Simulation summary

formula & case & functional & remark & equilibrium charge state with EF = E_VBM of Al₀.₂₅Ga₀.₇₅N [e] & most stable defect charge when the Fermi energy is at the bottom of the Al₀.₂₅Ga₀.₇₅N conduction band [e] \\
\hline
•N=Si2 center near the Si₃N₄ interface with polar Al₀.₂₅Ga₀.₇₅N surfaces & 5.3 Å into the amorphous Si3N4 from interface 1, the metal face, (0001), of Al0.25Ga0.75N against Si3N4 & DFT (r2SCAN) & one site in one model; shallow levels aren't counted & 1 & -1 \\